DFT results

Task: estimate the PBE0-D3(BJ) result for the gas-phase reaction GeMe3(NC4H8) → GeMe3 + NC4H8 (NC4H8: pyrrolidino).
Answer: Ge-L bond length in the reactant (L = leaving ligand, bound through N) 1.848 angstrom, total Wiberg-Mayer bond order to the dissociating ligand 0.83, reciprocal of the compliance constant of the bond that breaks 309 N/m, QTAIM charge of the leaving ligand in the reactant -0.56 e and electronic dissociation energy with fragments kept at their geometries in the reactant 327 kJ mol⁻¹

Task: estimate the PBE0-D3(BJ) result for the gas-phase reaction GeCl(NH2)3 → GeCl(NH2)2 + NH2.
Answer: Ge-L bond length in the reactant (L = leaving ligand, bound through N) 1.811 angstrom, total Wiberg-Mayer bond order to the dissociating ligand 0.90, reciprocal of the compliance constant of the bond that breaks 344 N/m, QTAIM charge of the leaving ligand in the reactant -0.51 e and electronic dissociation energy with fragments kept at their geometries in the reactant 384 kJ mol⁻¹

Q: What does PBE0-D3(BJ) give for the gas-phase reaction GeF4(py) → GeF4 + pyridine (py: pyridine)?
A: The Ge-L bond length in the reactant (L = leaving ligand, bound through N) is 2.116 angstrom, the total Wiberg-Mayer bond order to the dissociating ligand is 0.41, the reciprocal of the compliance constant of the bond that breaks is 90 N/m, the QTAIM charge of the leaving ligand in the reactant is 0.18 e and the electronic dissociation energy with fragments kept at their geometries in the reactant is 166 kJ mol⁻¹.

Task: estimate the PBE0-D3(BJ) result for the gas-phase reaction GeCl4(NH2Me) → GeCl4 + MeNH2.
Answer: Ge-L bond length in the reactant (L = leaving ligand, bound through N) 2.199 angstrom, total Wiberg-Mayer bond order to the dissociating ligand 0.38, reciprocal of the compliance constant of the bond that breaks 54 N/m, QTAIM charge of the leaving ligand in the reactant 0.16 e and electronic dissociation energy with fragments kept at their geometries in the reactant 118 kJ mol⁻¹

Task: estimate the PBE0-D3(BJ) result for the gas-phase reaction GeCl3(NHEt) → GeCl3 + NHEt.
Answer: Ge-L bond length in the reactant (L = leaving ligand, bound through N) 1.793 angstrom, total Wiberg-Mayer bond order to the dissociating ligand 0.91, reciprocal of the compliance constant of the bond that breaks 350 N/m, QTAIM charge of the leaving ligand in the reactant -0.43 e and electronic dissociation energy with fragments kept at their geometries in the reactant 334 kJ mol⁻¹